Calculated properties

silicon dangling bond back-bonded to three nitrogen atoms near the interface of Si₃N₄ on polar GaN faces, 5.1 Å into the amorphous Si3N4 from interface 2, the N face, (000-1), of GaN against Si3N4, total charge +1, reaction: Si-H + H on an anion → bare Si + H2
functional: HISS
remark: one path at one site in one model; the H2 is bound to the site; not checked against measurements
initial-state energy relative to an isolated neutral dangling bond, gas-phase H₂ and a hole at the valence-band maximum of GaN: -4.38 eV
E_saddle w.r.t. isolated dangling bond (q = 0) + H₂(g) + hole at the GaN VB edge: -2.12 eV
E_FS relative to isolated DB⁰ + H₂(g) + h⁺ at the GaN VBM: -2.27 eV